Computed values

crystal, space group, method, remark, formation energy per atom [eV/atom], measured
TiSiO4, I-4m2, HSE06 hybrid DFT, doubtful: it includes the strain energy of another functional's geometry, -2.95, -
tantalum tungsten vanadium carbide TaWV2C4, C2/m, PET-OMat-S (machine-learned potential), -, -0.34, -
intermetallic NbCo2Pb, Fm-3m, DFT-LDA, -, 0.13, -
Re2IrNi3Ga2, P-4m2, HSE06 hybrid DFT, doubtful: it includes the strain energy of another functional's geometry, 0.05, -
intermetallic MnRh5Ga6, Immm, GGA-PBEsol, -, -0.60, -
Ta2Co3Si, P63/mmc, GGA-PBEsol, -, -0.57, -
silver chromium nickel oxide Ag4CrNi3O8, R-3m, PBE+U, -, -0.94, -
strontium nitride Sr3N2, P-3m1, RPA@r2SCAN, -, -0.54, "Sr3N2 (phase not stated): formation enthalpy -93.4 kcal/mol, or -0.81 eV/atom (298 K)"
C10H12N2, P-1, r2SCAN+rVV10, doubtful: it includes the strain energy of another functional's geometry, -0.11, -
magnesium scandium bismuth oxide Mg2ScBiO6, R3, GGA-PBEsol, -, -2.38, -
intermetallic ZrRhGa, P-6m2, OFR2, -, -0.75, -
intermetallic Ru5Ir2Ni, R-3m, MACE-MPA-0 (machine-learned potential), -, 0.35, -
intermetallic TiMoNi4Ag2, P-4m2, r2SCAN+rVV10, doubtful: it includes the strain energy of another functional's geometry, 0.25, -
barium copper manganese telluride BaCuMnTe3, P21/m, SOGGA, doubtful: it includes the strain energy of another functional's geometry, -0.59, -
chromium niobium vanadium oxide Cr2NbVO8, Pmmm, GGA-PBEsol, -, -2.27, -
Sr3Sb2O8, R-3m, DFT-LDA, doubtful: it includes the strain energy of another functional's geometry, -2.35, -